Mn2Co3Si in Cmmm, orthorhombic by r²SCAN -> heat of formation -0.36 eV atom⁻¹
Y3Cu2Pd2Ga4 in Cm, monoclinic by r²SCAN -> heat of formation -0.69 eV atom⁻¹
ordered Mg0.5Zn0.5Ge0.5Si0.5As2 in I-4, tetragonal by MACE-MPA-0+D3(BJ) (machine-learned potential) -> heat of formation -0.18 eV atom⁻¹
ordered Mg0.2Zn0.8Zr in P4/mmm, tetragonal by r²SCAN -> heat of formation -0.24 eV atom⁻¹
NaAgBaFeV2O8 in P3m1, trigonal by GGA-PBEsol -> heat of formation -2.09 eV atom⁻¹
MgHf3Ti2Ni6 in Immm by MACE-MPA-0 (machine-learned potential) -> heat of formation -0.40 eV atom⁻¹
Co4Cu3NiP4 in I-42m, tetragonal by GGA-PBEsol -> heat of formation -0.30 eV atom⁻¹
Cu2InSe2S in Cc, monoclinic by PET-OMat-S (machine-learned potential) -> heat of formation -0.36 eV atom⁻¹
ordered Ga0.75Al0.25P0.75As0.25 in Pmm2, orthorhombic by SCAN+rVV10 (remark: doubtful: it includes the strain energy of another functional's geometry) -> heat of formation -0.48 eV atom⁻¹
ordered Ga0.5Al0.5Sb in Pmn2_1, orthorhombic by PET-OMat-S (machine-learned potential) -> heat of formation -0.14 eV atom⁻¹
Li2SeI6 in R-3 by LDA (remark: doubtful: it includes the strain energy of another functional's geometry) -> heat of formation -0.89 eV atom⁻¹
YClBr2 in C2/m, monoclinic by r²SCAN+D3(BJ)-ATM+SOC (remark: doubtful: it includes the strain energy of another functional's geometry) -> heat of formation -2.46 eV atom⁻¹
LiCu2AgO4 in Pmm2 by SevenNet-l3i5 (machine-learned potential) -> heat of formation -0.68 eV atom⁻¹
ordered In0.2Al0.8P0.6As0.4 in Imm2, orthorhombic by HSE -> heat of formation -0.61 eV atom⁻¹
PbHg4Se5 in Imm2, orthorhombic by LDA (remark: doubtful: it includes the strain energy of another functional's geometry) -> heat of formation -0.22 eV atom⁻¹
IrGa4Al in I4/mcm, tetragonal by vdW-DF3-opt1 (remark: doubtful: it includes the strain energy of another functional's geometry) -> heat of formation -0.31 eV atom⁻¹